Simulation summary

InScO$_3$ (R3c, #161) (-1% (10-10) biaxial strain) was studied in MACE-MPA-0 (machine-learned potential), where its E(ε) − E(0) equals 2.026 meV atom⁻¹ and its ⟨σ$_∥$⟩ (tension positive) equals -2.587 GPa.

TiMoTe$_4$ (P4/mmm, #123) (-0.75% (001) biaxial strain) was studied in SevenNet-0 (machine-learned potential), where its E(ε) − E(0) equals 1.316 meV atom⁻¹ and its ⟨σ$_∥$⟩ (tension positive) equals -1.108 GPa.